First-principles data

heavily doped ZnSe (F-43m) with 1.56% substitution of Zn by In ([In] = 3.4×10²⁰ cm⁻³), periodic array of neutral dopants, at the undoped r2SCAN lattice by r2SCAN (remark: not checked against measurements) -> change from spin-orbit coupling in the Fermi level's depth in the band (undoped host with as many electrons in rigid bands) 0.003 eV
P6_3mc ZnO with a substitutional Ge_Zn concentration of 8.8×10²⁰ cm⁻³ (2.08% of Zn sites), periodic array of neutral dopants, at the undoped r2SCAN lattice, site symmetry 3m by r2SCAN (remark: not checked against measurements) -> change from spin-orbit coupling in the Fermi level's depth in the band (undoped host with as many electrons in rigid bands) 0.000 eV
heavily doped ZnTe (F-43m) with 3.12% substitution of Te by N ([N] = 5.6×10²⁰ cm⁻³), periodic array of neutral dopants, at the undoped r2SCAN+rVV10 lattice by r2SCAN (remark: not checked against measurements) -> change from spin-orbit coupling in the Fermi level's depth in the band (undoped host with as many holes in rigid bands) 0.132 eV
As-doped γ-InSe (space group R3m), 3.12% As on the Se sublattice, 5.3×10²⁰ cm⁻³, bulk layered crystal, periodic array of neutral dopants, site beside 3 In (in its layer's lower half, along z), at the undoped r2SCAN+rVV10 lattice, site symmetry 3m by r2SCAN on r2SCAN+rVV10 geometries (remark: not checked against measurements; another form is close in energy, and other methods may prefer it) -> change from spin-orbit coupling in the Fermi level's depth in the band (undoped host with as many holes in rigid bands) 0.013 eV